diamond cubic Si, Y in an interstitial position (Y$_{i}$), net spin 2 μB at charge +1 and 3 μB at charge 0 / DFT-HSE06 (remark: the spin is unsure; such barriers missed their lab check, and real ones can be far lower) / Marcus activation energy for electron capture by the defect in charge state +1 0.12 eV
cubic BAs [F-43m], Co on B's site, net spin 2 μB at charge 0 and 3 μB at charge -1 / DFT-HSE06 (remark: such barriers missed their lab check, and real ones can be far lower) / nonradiative hole capture barrier in the Marcus approximation, charge state -1 before capture 0.21 eV